formula  symmetry  system  functional  DOS within ~0.2 eV of E_F [states/eV per atom]
MgZnSSe  P2/m  at 9 GPa  r2SCAN+SOC  0.080